## orthorhombic MgSiN2 (Pna21), Re substituting for Mg, 12.5% Re
r2SCAN results
theoretical largest gap near E_F: 2.058 eV
theoretical energy separation between the highest filled and lowest empty states: 0.828 eV
experiment: undoped MgSiN2 (Pna21): band gap = 5.6 eV (X-ray emission and absorption)

## CuS7SiY3 (P6_3), S-site Se (site 1 of 3), 1 out of 28
HSE06 results
theoretical largest gap near E_F: 2.778 eV
theoretical energy separation between the highest filled and lowest empty states: 2.778 eV

## MnFe2Ni (P-6m2), neutral Mn vacancy, 36-atom cell
r2SCAN results
electronic density of states near the Fermi level (within about 0.4 eV): 0.957 states/eV per atom
spin polarization near the Fermi level: -66.23 %
highest spin magnetic moment among all atomic sites: 3.611 μ_B

## Br2S2Zr (C2/m), nanosheet, number of layers: 3
HSE06+D3 results
theoretical bandgap: 2.45 eV

## Ca2MoO5(100) (C2), t_film = 8.6 Å
PBEsol results
theoretical min. direct gap: 2.737 eV

## Mn6Co5Pt (Immm), neutral Co vacancy (site 1 of 3), 24-atom cell, from the pure elements
PBEsol results
energy of formation: 1.73 eV

## LaAl3O6 (C2/c), Y substituting for La, 1 in 4
HSE06 results
lattice parameter a: 10.79 angstrom
b: 8.838 angstrom
unit-cell edge length c: 6.156 angstrom
mean distance between the dopant and its 8 nearest neighbours: 2.492 angstrom
relative change in mean atomic volume: -1.728 %

## Fe8Mn3Si5 (Pm-3m)
PBEsol+DMFT results
maximum PM-phase persistent d-shell moment: 2.707 μ_B
max. instantaneous d moment: 3.040 μ_B

## ZrMo2VS8 (Pmm2), As substituting for S (next to 2 Mo and 1 V), 1 in 16
MS-B86bl results
electronic density of states near the Fermi level (within about 0.4 eV): 0.550 states/eV per atom

## Ag2InSr2(100) (C2/c), t_film = 15.4 Å
HSE06 results
work function: 2.40 eV

## S5Se5Sn4Ta (Cm), nanosheet, number of layers: 2
HSE06+D3(BJ) results
electronic density of states near the Fermi level (within about 0.2 eV): 0.091 states/eV per atom

## Ru2Si2Yb (I4/mmm)
r2SCAN results
mass per unit volume: 8.666 g/cm^3
mean NN distance: 2.521 angstrom
min. internuclear distance: 2.360 angstrom